First-principles data

Task: estimate the HSE06 hybrid DFT result for VSrSbO6 (#8) (remark: doubtful: it includes the strain energy of another functional's geometry).
Answer: energy of mixing from SrV2O6 and SrSb2O6 in the C2/m structure 34.31 meV/atom